Calculated properties

## AlY3P4 in #221
r2SCAN meta-GGA results
density: 3.973 g/cm³
mean distance to the nearest neighbour: 2.794 Å
lattice constant a: 5.588 Å
mean distance from the Al site to its 6 nearest neighbours: 2.794 Å

## MoW2Nb in #47, applied [100]–[001] shear of +3.38%
RPBE results
density of states within about 0.2 eV of the Fermi level: 0.434 states/eV per atom
mean Fermi velocity: 7.322 10⁵ m/s
energy relative to the unstrained cell: 5.225 meV/atom
shear stress: 3.026 GPa